Computed values

We ran r²SCAN+U on NbV9O10 [I4_1/a, no. 88] and found that its shear modulus is 84 GPa and its modulus of elasticity is 219 GPa.
When Ti2FeCo3Si2 [Pn-3m, no. 224] is calculated with DFT (r2SCAN), the shear modulus is 113 GPa and the modulus of elasticity is 290 GPa.
When TiVO4 [C2/m] is calculated with r²SCAN+U, the shear modulus is 63 GPa and the modulus of elasticity is 169 GPa.
We ran DFT (LDA) on Hf3Ir4Si4 [Immm] and found that its shear modulus is 112 GPa and its modulus of elasticity is 290 GPa.
We ran DFT (r2SCAN) on dolomite-type SrSn(BO3)2 and found that its shear modulus is 53 GPa and its modulus of elasticity is 138 GPa.
We ran r²SCAN+U on RbBaBiF6 [Cm, no. 8] and found that its shear modulus is 19 GPa and its modulus of elasticity is 50 GPa.
We ran r²SCAN+rVV10 on P15S2 [P-1, no. 2] and found that its shear modulus is 19 GPa and its modulus of elasticity is 46 GPa.
We ran DFT (r2SCAN) on Sr5V3O12I [P6_3/m, no. 176] and found that its shear modulus is 29 GPa and its modulus of elasticity is 73 GPa.
We ran r²SCAN+U+rVV10 on Cu13O7 [P-1, no. 2] and found that its shear modulus is 6 GPa and its modulus of elasticity is 18 GPa.
We ran DFT (r2SCAN) on TbMgPd [P-62m, no. 189] and found that its shear modulus is 18 GPa and its modulus of elasticity is 49 GPa.
When SrLaAlSiO6 [F-43m, no. 216] is calculated with DFT (r2SCAN), the shear modulus is 147 GPa and the modulus of elasticity is 360 GPa.
We ran r²SCAN+rVV10 on TaW [Cmmm, no. 65] and found that its shear modulus is 80 GPa and its modulus of elasticity is 219 GPa.
We ran DFT (r2SCAN) on CaSn(PO4)2 [C2/m, no. 12] and found that its shear modulus is 53 GPa and its modulus of elasticity is 129 GPa.
When Li2CuI3 [Cmc2_1, no. 36] is calculated with r²SCAN+rVV10, the shear modulus is 7 GPa and the modulus of elasticity is 20 GPa.
When Sc2CS [R-3m, no. 166] is calculated with DFT (r2SCAN), the shear modulus is 98 GPa and the modulus of elasticity is 237 GPa.
When BeGaAlGeN4 [I-4, no. 82] is calculated with DFT (r2SCAN), the shear modulus is 135 GPa and the modulus of elasticity is 332 GPa.
When BaLuGaTaN3 [Cmcm] is calculated with DFT (r2SCAN), the shear modulus is 45 GPa and the modulus of elasticity is 116 GPa.
We ran DFT (r2SCAN) on Ba2PN3 [Cmcm, no. 63] and found that its shear modulus is 41 GPa and its modulus of elasticity is 107 GPa.
We ran DFT (r2SCAN) on Co2RuAl3 [P-3m1, no. 164] and found that its shear modulus is 134 GPa and its modulus of elasticity is 331 GPa.
When La6Zr21C26 [Fm-3m, no. 225] is calculated with DFT (r2SCAN), the shear modulus is 118 GPa and the modulus of elasticity is 288 GPa.
When SnGe5As2 [R3m] is calculated with r²SCAN+rVV10, the shear modulus is 37 GPa and the modulus of elasticity is 92 GPa.
We ran DFT (r2SCAN) on SrCaPb2O6 [Pmn2_1, no. 31] and found that its shear modulus is 57 GPa and its modulus of elasticity is 149 GPa.
We ran DFT (r2SCAN) on Cu7Se4 [P-43m] and found that its shear modulus is 15 GPa and its modulus of elasticity is 43 GPa.
When RaAg2GeS4 [Ama2, no. 40] is calculated with r²SCAN+rVV10, the shear modulus is 17 GPa and the modulus of elasticity is 47 GPa.